{"compound": "Si(110), with one H on each top Si atom", "system": "tetrakis(ethylmethylamido)hafnium adsorbed, 1.25 nm² cell", "method": "r²SCAN+rVV10", "remark": "crowded by its periodic images", "shortest H–H distance between the molecule and the surface [Å]": 2.08}
{"compound": "methylated amorphous SiO2 (a model of SiOCH), with 2.8 Si-CH3 and 1.4 OH per nm², carrying the product of O-H* + Mo(PhEt)2 → O-Mo(PhEt)(PhEt·H)*", "system": "H2 adsorbed, 1.45 nm² cell", "method": "r²SCAN+rVV10", "remark": "one patch of a glass that a learned potential made; the precursor's own reaction is doubtful; the slab may have a lower form", "shortest H–H distance between the molecule and the surface [Å]": 2.38, "net charge of the adsorbed molecule by Bader charge analysis [e]": -0.01}
{"compound": "AlN(0001), with NH2 on three in four of the top Al atoms and NH3 on the rest, carrying the product of Mo(C6H6)2 → Mo(C6H6)* + C6H6", "system": "H2 adsorbed, supercell area of 1.00 nm²", "method": "r²SCAN+rVV10", "remark": "the polar slab has an unscreened field; the precursor's own reaction is doubtful", "shortest H–H distance between the molecule and the surface [Å]": 2.38, "net charge of the adsorbed molecule by Bader charge analysis [e]": 0.00}
{"compound": "amorphous WO3 with 4.1 OH per nm² (a model of tungsten's native oxide), carrying the product of O-H* + Ru(tmm)(CO)3 → O-Ru(CO)3(tmm·H)*", "system": "H2 adsorbed, supercell area of 1.46 nm²", "method": "r²SCAN+rVV10", "remark": "one patch of a glass that a learned potential made", "shortest H–H distance between the molecule and the surface [Å]": 2.29, "net charge of the adsorbed molecule by Bader charge analysis [e]": 0.01}
{"compound": "4H-SiC(0001), with one OH on each top Si atom", "system": "(1-ethyl-1,4-cyclohexadiene)(ethylbenzene)ruthenium adsorbed, 0.98 nm² cell", "method": "r²SCAN+rVV10", "remark": "crowded by its periodic images; on the hexagonally stacked one of this polytype's two terraces", "shortest H–H distance between the molecule and the surface [Å]": 2.04, "largest relative Ru–C bond length change (elongation) in the adsorbed molecule [%]": 3, "net charge of the adsorbed molecule by Bader charge analysis [e]": 0.02}
{"compound": "clean (110) surface of molybdenum", "system": "H2 adsorbed on a full inhibitor layer of N,N-dimethylaniline (bound by PhNMe2 → C8H10N* + ½ H2; 2.0 per nm²), supercell area of 1.54 nm²", "method": "r²SCAN+rVV10", "shortest H–H distance between the molecule and the surface [Å]": 2.34, "net charge of the adsorbed molecule by Bader charge analysis [e]": -0.01}
{"compound": "Cu2O(100) with 5.6 bridging OH per nm² (a model of copper's native oxide), carrying the product of Ru(cymene)(chd) → C16H21Ru* + H* (by C-H scission, and then H2O leaves to the gas, taking the surface's OH with it)", "system": "H2 adsorbed, supercell area of 1.43 nm²", "method": "r²SCAN+rVV10", "remark": "the precursor's own reaction is doubtful", "shortest H–H distance between the molecule and the surface [Å]": 2.17, "net charge of the adsorbed molecule by Bader charge analysis [e]": 0.00}